Computed values

bare Cu(111) versus amorphous HfO2 with 6.7 OH per nm², initial uptake of Hf(NO3)4 with no inhibitor, precursor at 10 Pa by transition-state theory on optB88-vdW//r²SCAN+rVV10 (no better than guessing on published processes) (remark: r2SCAN+rVV10 missed its lab check on sticking probabilities; first steps on ideal surfaces, not a film's selectivity; one patch of a glass that a learned potential made; this approach missed its lab check on selectivity; uptake on Cu(111) may be too high; uptake on HfO2 may be too high) -> log10 of the uptake rate on Cu(111) over that on HfO2 (150 °C) 0.0, log10 of the uptake rate on Cu(111) over that on HfO2 (250 °C) 0.0, log10 of the uptake rate on Cu(111) over that on HfO2 (350 °C) 0.0